Calculated properties

- RuFeCoGa intermetallic [F-43m, No. 216], Ni on the Co site (NiCo), substitution level 1/8: r2SCAN electronic DOS in a window of about ±0.4 eV centered on the Fermi energy 0.551 states/eV per atom, spin polarization near the Fermi level -15.60 %, M_tot per cell 37.2 Bohr magnetons, largest atomic spin magnetic moment 3.036 Bohr magnetons